| crystal | symmetry | system | theory | remark | result |
|---|---|---|---|---|---|
| AlB2-type ScB2 | P6/mmm | - | r²SCAN | - | mean density of states in a window of roughly ±0.2 eV centred on E_F 0.281 states/eV per atom; avg. Fermi velocity v_F 6.307 10⁵ m/s; isotropically averaged Drude plasma energy 5.580 eV; ħω_p,ab 5.709 eV; ħω_p,c 5.311 eV; directionally averaged resistivity–mean free path product 10.57 10⁻¹⁶ Ω m² |
| TiNb2N3 | P-6m2 | - | GGA-PBE | - | mean density of states in a window of roughly ±0.2 eV centred on E_F 0.417 states/eV per atom |
| TiNbC2 | I41/amd | - | GGA-PBEsol | - | mean density of states in a window of roughly ±0.2 eV centred on E_F 0.286 states/eV per atom; modulus of rigidity (Hill average) 220.8 GPa; VRH Young's modulus 530.8 GPa; C11 667.4 GPa; C12 111.4 GPa; C13 116.1 GPa |
| Hf2TaNbC4 | P4/mmm | - | optB88-vdW | - | mean density of states in a window of roughly ±0.2 eV centred on E_F 0.276 states/eV per atom |
| HfV3N4 | P4/mmm | - | GGA-PBEsol | - | mean density of states in a window of roughly ±0.2 eV centred on E_F 0.790 states/eV per atom; modulus of rigidity (Hill average) 159.7 GPa; VRH Young's modulus 406.1 GPa; C11 509.5 GPa; C12 253.7 GPa; C13 142.3 GPa |
| RuCuTi2 | P4/mmm | - | WC | - | mean density of states in a window of roughly ±0.2 eV centred on E_F 0.952 states/eV per atom; avg. Fermi velocity v_F 2.701 10⁵ m/s |
| A7 Sb | - | -1% equibiaxial strain in (0001) | vdW-DF-cx | doubtful: the k-mesh, or the interpolation on it, may be too coarse | mean density of states in a window of roughly ±0.2 eV centred on E_F 0.081 states/eV per atom |
| Be2Ge | Fm-3m | - | PBE+D3 | - | mean density of states in a window of roughly ±0.2 eV centred on E_F 0.079 states/eV per atom |
| Nb2AlC MAX phase | - | -4.5% equibiaxial strain in (10-10) | DFT-LDA | - | mean density of states in a window of roughly ±0.2 eV centred on E_F 0.379 states/eV per atom |
| B2 RuAl | - | - | PW91 | - | mean density of states in a window of roughly ±0.2 eV centred on E_F 0.814 states/eV per atom; avg. Fermi velocity v_F 5.441 10⁵ m/s; isotropically averaged Drude plasma energy 7.658 eV; directionally averaged resistivity–mean free path product 5.687 10⁻¹⁶ Ω m² |
| CuMgAs | P4/nmm | - | revTPSS | - | mean density of states in a window of roughly ±0.2 eV centred on E_F 0.335 states/eV per atom |
| NiAs-type ScTe | - | - | AM05 | - | mean density of states in a window of roughly ±0.2 eV centred on E_F 0.790 states/eV per atom; avg. Fermi velocity v_F 3.122 10⁵ m/s |
| ε-Ti2N | - | uniaxially strained by +1.6% along [110] | GGA-PBE | - | mean density of states in a window of roughly ±0.2 eV centred on E_F 0.483 states/eV per atom |
| MgBNi3 | Pm-3m | - | DFT-LDA | - | mean density of states in a window of roughly ±0.2 eV centred on E_F 0.724 states/eV per atom |
| Ta2RuPt | I4/mmm | - | r²SCAN | - | mean density of states in a window of roughly ±0.2 eV centred on E_F 0.625 states/eV per atom; avg. Fermi velocity v_F 5.908 10⁵ m/s; isotropically averaged Drude plasma energy 6.220 eV; ħω_p,ab 6.812 eV; ħω_p,c 4.822 eV; directionally averaged resistivity–mean free path product 8.493 10⁻¹⁶ Ω m² |
| Pd2Cd3 | P-3m1 | - | DFT-LDA | - | mean density of states in a window of roughly ±0.2 eV centred on E_F 0.368 states/eV per atom; modulus of rigidity (Hill average) 26.92 GPa; VRH Young's modulus 75.21 GPa; C11 160.6 GPa; C12 111.8 GPa; C13 81.91 GPa |
| NaCl-type YSe | - | - | r²SCAN | - | mean density of states in a window of roughly ±0.2 eV centred on E_F 0.489 states/eV per atom; avg. Fermi velocity v_F 8.620 10⁵ m/s; isotropically averaged Drude plasma energy 6.474 eV; directionally averaged resistivity–mean free path product 10.72 10⁻¹⁶ Ω m² |
| Nb2CSn | P63/mmc | at the lattice parameters of Nb2CAs | r²SCAN | - | mean density of states in a window of roughly ±0.2 eV centred on E_F 0.274 states/eV per atom |
| Mg3In2 | R-3m | - | GGA-PBEsol | - | mean density of states in a window of roughly ±0.2 eV centred on E_F 0.471 states/eV per atom; C11 55.29 GPa; C12 35.69 GPa; C13 28.28 GPa; C33 72.06 GPa; C44 5.21 GPa |
| TaWMo2 | Cmm2 | - | DFT-LDA | - | mean density of states in a window of roughly ±0.2 eV centred on E_F 0.448 states/eV per atom; avg. Fermi velocity v_F 7.104 10⁵ m/s |
| AgIn | P-3m1 | - | GGA-PBEsol | doubtful | mean density of states in a window of roughly ±0.2 eV centred on E_F 0.300 states/eV per atom; avg. Fermi velocity v_F 10.41 10⁵ m/s |
| hexagonal HfB2 | - | - | GGA-PBE | - | mean density of states in a window of roughly ±0.2 eV centred on E_F 0.100 states/eV per atom |
| TiNbCAs | P4/mmm | - | AM05 | - | mean density of states in a window of roughly ±0.2 eV centred on E_F 0.539 states/eV per atom; avg. Fermi velocity v_F 5.530 10⁵ m/s |
| CoAgAl3 | P3m1 | - | GGA-PBEsol | - | mean density of states in a window of roughly ±0.2 eV centred on E_F 0.267 states/eV per atom |